DFT results

r²SCAN gives Ni₅P₂ [P6₃cm, no. 185] a states at the Fermi level of 0.38 per eV per atom.
r²SCAN gives Yb₃TlN [Pm-3m, no. 221] a states at the Fermi level of 2.39 per eV per atom.
r²SCAN predicts that Sc₅Ga₂Si [I4/mcm, no. 140] has a states at the Fermi level of 0.81 per eV per atom.
r²SCAN+rVV10 gives BaPdAuBi₂ [P2₁/m, no. 11] a states at the Fermi level of 0.39 per eV per atom.